First-principles data

DyCu2Ge2 (space group No. 139); r²SCAN (remark: 4f moments left out); magnetic moment 0.00 μB per atom
RhVO4 (space group P43); HSE06; formation energy from the elements -1.72 eV per atom
Sn3SbTe2 (space group No. 164); r²SCAN+rVV10; density 6.68 g/cm^3; energy above the convex hull of competing phases 27 meV per atom; cohesive energy of the solid 3.17 eV per atom; DOS at the Fermi level 0.51 per eV per atom
Hg2Ta3Se6 (space group No. 156); r²SCAN+rVV10 (remark: the magnetic order is undecided); max. atomic moment 0.39 μB; magnetization 0.08 T; abs((N_↑ − N_↓)/(N_↑ + N_↓)) at EF 26 %; ferromagnetic stabilization energy relative to the lowest competing magnetic order -1 meV per magnetic atom
Ca2TeBrCl (space group No. 160); HSE06+D3; theoretical E_gap 2.89 eV
rutile TiO2 (space group No. 136), gap: own, wavelength: 589, thickness: 500; r²SCAN with independent particles and r²SCAN's gap; polarization-dependent absorption edge shift 0.02 eV; α at λ = 589 nm 0.00 per μm; theoretical maximum solar cell efficiency for a film 500 nm thick 7.6 %; ε∞ (IPA) 7.00 [expt.: electronic permittivity = 7.37 (rutile, weighted mean over directions)]
Mo3O7F2 (space group No. 5); r²SCAN; V/N 14.0 A^3/atom
Ag3PSe4 (space group No. 8), no spin; r²SCAN+rVV10; theoretical E_gap 0.65 eV